amorphous HfO2-TiO2-ZrO2 (molar ratio 66:19:15) by r2SCAN with HSE06's shift (remark: a learned potential made the glass) => computed optical band gap (Tauc) 4.45 eV, n(633 nm) 2.169
amorphous Si72Al28 oxynitride with 15% N by r2SCAN with HSE06's shift (remark: a learned potential made the glass) => computed optical band gap (Tauc) 5.90 eV, n(633 nm) 1.589
amorphous As19Te13Se37S31 (at.%) by r2SCAN with HSE06's shift (remark: a learned potential made the glass; this method failed a lab check: Tauc gap, between like materials) => computed optical band gap (Tauc) 1.23 eV
amorphous Si0.72Zr0.22Mg0.06O1.05N0.59 by r2SCAN with HSE06's shift (remark: a learned potential made the glass) => computed optical band gap (Tauc) 3.95 eV, n(633 nm) 1.870
amorphous SiO2–Y2O3–B2O3 (76.5 mol% SiO2, 13.6 mol% Y2O3, 9.9 mol% B2O3) by r2SCAN with HSE06's shift (remark: a learned potential made the glass) => computed optical band gap (Tauc) 6.65 eV, n(633 nm) 1.599
amorphous Ge16As5Sb20Se59 (at.%) by r2SCAN with HSE06's shift (remark: a learned potential made the glass; this method failed a lab check: Tauc gap, between like materials) => computed optical band gap (Tauc) 1.44 eV
amorphous SiO2–TiO2–La2O3 (60.3 mol% SiO2, 27.9 mol% TiO2, 11.7 mol% La2O3) by r2SCAN with HSE06's shift (remark: a learned potential made the glass) => computed optical band gap (Tauc) 4.44 eV, n(633 nm) 1.831
amorphous Si46Al30Ca24 oxynitride with 30% N by r2SCAN with HSE06's shift (remark: a learned potential made the glass) => computed optical band gap (Tauc) 5.20 eV, n(633 nm) 1.748
amorphous Al46Si29Ca25 oxide by r2SCAN with HSE06's shift (remark: a learned potential made the glass) => computed optical band gap (Tauc) 6.04 eV, n(633 nm) 1.620
amorphous S50Sb40Te10 by r2SCAN with HSE06's shift (remark: a learned potential made the glass; this method failed a lab check: Tauc gap, between like materials) => computed optical band gap (Tauc) 1.52 eV
amorphous ZnO–WO3–GeO2–MgO (50 mol% ZnO, 20 mol% WO3, 15 mol% GeO2, 15 mol% MgO) by r2SCAN with HSE06's shift (remark: a learned potential made the glass) => computed optical band gap (Tauc) 4.01 eV, n(633 nm) 1.934
amorphous Hf0.78Si0.22O0.8N0.8 by r2SCAN with HSE06's shift (remark: a learned potential made the glass) => computed optical band gap (Tauc) 3.51 eV, n(633 nm) 2.319
amorphous Ge43As22Sb5Se30 (at.%) by r2SCAN with HSE06's shift (remark: a learned potential made the glass; this method failed a lab check: Tauc gap, between like materials) => computed optical band gap (Tauc) 0.538 eV
amorphous Si14Sb56S30 (at.%) by r2SCAN with HSE06's shift (remark: a learned potential made the glass; this method failed a lab check: Tauc gap, between like materials) => computed optical band gap (Tauc) 0.262 eV
amorphous SiO2-ZrO2 (molar ratio 79:21) by r2SCAN with HSE06's shift (remark: a learned potential made the glass) => computed optical band gap (Tauc) 5.91 eV, n(633 nm) 1.573
amorphous Si80B20 oxynitride with 11% N by r2SCAN with HSE06's shift (remark: a learned potential made the glass) => computed optical band gap (Tauc) 6.78 eV, n(633 nm) 1.502
amorphous B0.43Al0.33Si0.24O0.65N0.65 by r2SCAN with HSE06's shift (remark: a learned potential made the glass) => computed optical band gap (Tauc) 4.96 eV, n(633 nm) 1.768
amorphous SiO2–B2O3–Li2O (66.7 mol% SiO2, 30 mol% B2O3, 3.3 mol% Li2O) by r2SCAN with HSE06's shift (remark: a learned potential made the glass) => computed optical band gap (Tauc) 8.07 eV, n(633 nm) 1.469
amorphous ZnO–GeO2–WO3–In2O3 (46.2 mol% ZnO, 30.8 mol% GeO2, 20.5 mol% WO3, 2.6 mol% In2O3) by r2SCAN with HSE06's shift (remark: a learned potential made the glass) => computed optical band gap (Tauc) 4.09 eV, n(633 nm) 1.908
amorphous Sb33As7Se60 by r2SCAN with HSE06's shift (remark: a learned potential made the glass; this method failed a lab check: Tauc gap, between like materials) => computed optical band gap (Tauc) 1.41 eV
amorphous Hf85Lu15 oxynitride with 30% N by r2SCAN with HSE06's shift (remark: a learned potential made the glass) => computed optical band gap (Tauc) 3.72 eV, n(633 nm) 2.307